CaAl3Ge in P1, Y substituting for Ca, 1 in 5; DFT-PBEsol; substitutional energy: -0.18 eV
BaSrPdAl in R3m; DFT-r2SCAN; density of states within about 0.4 eV of the Fermi energy: 0.863 states/eV per atom
Co2WSi2 (100) surface in I4/mmm, film thickness 5.3 Å; DFT-PBEsol; specific surface energy: 2.64 J/m²
Sc3Ni2Ga in P4/mmm; MACE-MPA-0 (machine-learned potential); cell volume per atom: 16.9 Å³/atom